Task: estimate the r²SCAN result for magnesium fluoride (MgF2) in P4_2/mnm (rutile structure, shear on the (001) plane in the [010] direction, remaining stresses relaxed to zero) (remark: this method missed its lab check).
Answer: normalized ideal shear strength τ_max/G 0.291